Crystal; Symmetry; Functional; Volume [Å³ per atom]
Y2CI2; P-3c1; rev-vdW-DF2; 27.4
zirconium tin carbide Zr3Sn2C2; R-3m; r2SCAN; 17.7
barium lanthanum oxide Ba7LaO8; Fm-3m; r2SCAN+rVV10; 20.3
NiRhTe; P4/nmm; r2SCAN+rVV10; 15.7
barium iridium oxide Ba5IrO8; P-1; r2SCAN; 18.6
cobalt gallium germanide Co2GaGe2; P-3m1; PBEsol; 13.4
Nb3HfPb3TlO13; R3; r2SCAN; 14.7
Mg2CaB14C6N8; P-3; r2SCAN; 9.7
indium aluminum nitride In3AlN4; Cm; HSE06; 14.1
Na2Ba4O5; P-1; r2SCAN+rVV10; 19.2
lutetium yttrium scandium carbide Lu2YScC3; P2221; r2SCAN+rVV10; 15.6
CuZnGaSe3; Cm; HSE06; 22.5